DFT results

Formula; Space group; System; Method; Remark; Result
monoclinic hafnium oxide; -; Ti_Hf–v_O pair, O site type: 3 × Hf at mean 2.08 Å, spin polarization 2 μB at q = 0 and 1 μB at q = -1, metastable minimum used for q = -1; DD-r2SCAN; such values missed their lab check; photoluminescence linewidth at 0 K for recombination of a conduction-band electron with the defect in charge state 0 0.44 eV
tetragonal strontium titanate; No. 140; point defect Rh_Ti, total spin moment of 1 μB in the 0 charge state and 0 μB in the -1 charge state; hybrid DFT (HSE06); "depends on the cell's size; may include a distortion of the host itself; such values missed their lab check"; photoluminescence linewidth at 0 K for recombination of a conduction-band electron with the defect in charge state 0 0.55 eV
silicon-I; -; Au_Si–Na_i pair, total spin moment of 1 μB in the +1 charge state and 0 μB in the 0 charge state; DD-r2SCAN; "the spin is unsure; such values missed their lab check"; "photoluminescence linewidth at 0 K for recombination of a conduction-band electron with the defect in charge state +1 0.11 eV; photoluminescence linewidth at 0 K for recombination of a valence-band hole with the defect in charge state 0 0.11 eV"
wurtzite aluminum nitride; -; point defect Os_Al, total spin moment of 3 μB in the -2 charge state and 2 μB in the -3 charge state; hybrid DFT (HSE06); such values missed their lab check; photoluminescence linewidth at 0 K for recombination of a valence-band hole with the defect in charge state -3 0.46 eV
beta-Ga2O3; C2/m; Ca on Ga's site next to a vacancy of O, on the O site with 3 Ga neighbours at a mean 1.91 Å and the Ga site with 6 O neighbours at a mean 2.00 Å, net spin 0 μB at charge +1 and 1 μB at charge 0; HISS; "one charge is never the lowest (negative U); one vibration describes it poorly; the host also self-traps holes; such values missed their lab check"; photoluminescence linewidth at 0 K for recombination of a valence-band hole with the defect in charge state 0 0.52 eV
zinc-blende gallium antimonide; -; point defect Ni_Ga, total spin moment of 2 μB in the -1 charge state and 1 μB in the -2 charge state; DD-r2SCAN; such values missed their lab check; photoluminescence linewidth at 0 K for recombination of a valence-band hole with the defect in charge state -2 0.08 eV
C; Fd-3m; vacancy of C next to a vacancy of C, net spin 0 μB at charge +2 and 1 μB at charge +1; HISS; such values missed their lab check; photoluminescence linewidth at 0 K for recombination of a conduction-band electron with the defect in charge state +2 0.24 eV
β-Si3N4; P63/m; Tc on Si's site, net spin 1 μB at charge -2 and 0 μB at charge -3, in a metastable form at charge -3; DD-r2SCAN; "one charge is never the lowest (negative U); a lower electronic state was found; such values missed their lab check"; photoluminescence linewidth at 0 K for recombination of a valence-band hole with the defect in charge state -3 0.50 eV
wurtzite GaN; P63mc; Cd on Ga's site next to a vacancy of Ga, net spin 2 μB at charge 0 and 3 μB at charge -1, in a metastable form at charge 0; DD-r2SCAN; "the same atoms are lower as another defect; may be a broken-symmetry spin state; the spin is unsure; such values missed their lab check"; photoluminescence linewidth at 0 K for recombination of a valence-band hole with the defect in charge state -1 0.40 eV
A-lanthanum oxide; -; point defect C_O, net magnetization 0 μB (q = +4), 1 μB (q = +3), metastable geometry for q = +4; DD-r2SCAN; "one charge is never the lowest (negative U); such values missed their lab check"; photoluminescence linewidth at 0 K for recombination of a conduction-band electron with the defect in charge state +4 0.51 eV
diamond-cubic germanium; -; Si_Ge–v_Ge pair, total spin moment of 2 μB in the -2 charge state and 1 μB in the -3 charge state; hybrid DFT (HSE06); "the spin is unsure; the pair isn't bound at some charges; depends on the cell's size; such values missed their lab check"; "photoluminescence linewidth at 0 K for recombination of a conduction-band electron with the defect in charge state -2 0.06 eV; photoluminescence linewidth at 0 K for recombination of a valence-band hole with the defect in charge state -3 0.04 eV"
zinc-blende SiGe; F-43m; P on Ge's site next to a vacancy of Si, an ordered alloy, net spin 2 μB at charge -1 and 1 μB at charge -2; DD-r2SCAN; "the spin is unsure; such values missed their lab check"; photoluminescence linewidth at 0 K for recombination of a valence-band hole with the defect in charge state -2 0.11 eV
alpha-alumina; No. 167; F_O–v_O pair, net magnetization 0 μB (q = +3), 1 μB (q = +2), metastable geometry for q = +3; hybrid DFT (HSE06); "the pair isn't bound at some charges; such values missed their lab check"; "photoluminescence linewidth at 0 K for recombination of a conduction-band electron with the defect in charge state +3 0.76 eV; photoluminescence linewidth at 0 K for recombination of a valence-band hole with the defect in charge state +2 0.75 eV"
cubic boron arsenide; -; point defect Cr_B, total spin moment of 3 μB in the 0 charge state and 4 μB in the -1 charge state; HISS; such values missed their lab check; "photoluminescence linewidth at 0 K for recombination of a conduction-band electron with the defect in charge state 0 0.12 eV; photoluminescence linewidth at 0 K for recombination of a valence-band hole with the defect in charge state -1 0.12 eV"
bixbyite indium oxide; -; Hf_In–v_O pair, In site with O coordination number 6 and average bond distance 2.19 Å, supercell moment 1 μB for charge +2, 0 μB for charge +1; hybrid DFT (HSE06); "the pair isn't bound at some charges; the host also self-traps holes; such values missed their lab check"; photoluminescence linewidth at 0 K for recombination of a valence-band hole with the defect in charge state +1 0.41 eV
ZB gallium arsenide; -; point defect Fe_i, net magnetization 4 μB (q = +2), 3 μB (q = +1), metastable geometry for q = +1; hybrid DFT (HSE06); such values missed their lab check; "photoluminescence linewidth at 0 K for recombination of a conduction-band electron with the defect in charge state +2 0.12 eV; photoluminescence linewidth at 0 K for recombination of a valence-band hole with the defect in charge state +1 0.12 eV"
m-zirconia; -; point defect Pd_Zr, total spin moment of 0 μB in the -2 charge state and 1 μB in the -3 charge state; DD-r2SCAN; "the host also self-traps holes; such values missed their lab check"; photoluminescence linewidth at 0 K for recombination of a valence-band hole with the defect in charge state -3 0.62 eV
zinc-blende gallium phosphide; -; point defect Pt_Ga, total spin moment of 1 μB in the 0 charge state and 0 μB in the -1 charge state; DD-r2SCAN; "the spin is unsure; a lower electronic state was found; such values missed their lab check"; "photoluminescence linewidth at 0 K for recombination of a conduction-band electron with the defect in charge state 0 0.13 eV; photoluminescence linewidth at 0 K for recombination of a valence-band hole with the defect in charge state -1 0.14 eV"
anatase (titanium dioxide); -; point defect Cu_Ti, total spin moment of 3 μB in the 0 charge state and 2 μB in the -1 charge state; HISS; "the same atoms are lower as another defect; such values missed their lab check"; photoluminescence linewidth at 0 K for recombination of a conduction-band electron with the defect in charge state 0 0.49 eV
cubic yttrium oxide; No. 206; point defect Fe_Y, Y site with O coordination number 6 and average bond distance 2.28 Å, supercell moment 4 μB for charge +1, 5 μB for charge 0; DD-r2SCAN; such values missed their lab check; photoluminescence linewidth at 0 K for recombination of a conduction-band electron with the defect in charge state +1 0.64 eV
HfZrO4; Pc; C on O's site, on the O site with 1 Hf + 2 Zr neighbours at a mean 2.11 Å, net spin 1 μB at charge +1 and 0 μB at charge 0, in a metastable form at charge +1; DFT (r2SCAN); "one charge is never the lowest (negative U); the host also self-traps holes; such values missed their lab check"; photoluminescence linewidth at 0 K for recombination of a valence-band hole with the defect in charge state 0 0.51 eV
α-quartz SiO2; P3221; vacancy of O next to a vacancy of O, net spin 1 μB at charge +1 and 0 μB at charge 0, in a metastable form at charge 0; hybrid DFT (HSE06); "one charge is never the lowest (negative U); such values missed their lab check"; "photoluminescence linewidth at 0 K for recombination of a conduction-band electron with the defect in charge state +1 0.64 eV; photoluminescence linewidth at 0 K for recombination of a valence-band hole with the defect in charge state 0 0.66 eV"
zinc-blende silicon carbide; -; point defect Au_Si, total spin moment of 2 μB in the +1 charge state and 3 μB in the 0 charge state; HISS; such values missed their lab check; "photoluminescence linewidth at 0 K for recombination of a conduction-band electron with the defect in charge state +1 0.34 eV; photoluminescence linewidth at 0 K for recombination of a valence-band hole with the defect in charge state 0 0.32 eV"